sinoite (disilicon dinitride oxide), boron–nitrogen complex (B_Si–N_O), q = -1, S = 1/2, approximately C1 symmetry
functional: DFT-HSE06
summed spin population Σρ(B): -0.01 electrons
summed spin population Σρ(N): 0.98 electrons
summed spin population Σρ(O): 0.01 electrons
summed spin population Σρ(Si): 0.02 electrons

dangling bond on an N atom bonded to three Ga, near SiO2/polar-GaN interfaces, 0.9 Å into the GaN from interface 2, the N face, (000-1), of GaN against SiO2, total charge 0, reaction: N-H → bare N + H on a nearby anion
functional: DFT-r2SCAN
remark: one path at one site in one model; the products have a lower arrangement; not checked against measurements
back-reaction barrier, E_b,rev: 0.13 eV
reaction energy, ΔE: 0.96 eV

amorphous In-Ga-Zn oxide (In:Ga:Zn = 2:1:2), In atom (bonded to 5 O; to 6 O without the defect; 2.80 Å from the defect) at an O vacancy (charge +2; the missing O was bonded to 2 In, 1 Ga and 1 Zn; nearest metals Ga at 1.6 Å, Zn at 2.1 Å, In at 2.6 Å, In at 2.8 Å and Zn at 3.4 Å)
functional: DFT-r2SCAN
remark: such values missed their lab check, which had only other elements; a learned potential made the glass; the sign means little, as η is near 1
indium-115 quadrupolar coupling C_Q: -258 MHz
quadrupolar asymmetry parameter η_Q: 0.91

ordered Mg0.75Cd0.25Te (P-43m), carbon atom occupying a magnesium lattice site (C_Mg), ordered alloy, elemental reference states for all atomic chemical potentials
functional: r2SCAN+rVV10 with HSE06 band edges
remark: not checked against measurements
defect formation energy at mid-gap: 7.10 eV
q minimizing the formation energy E_f(q) at E_F = E_g/2 above the VBM: 0.00 e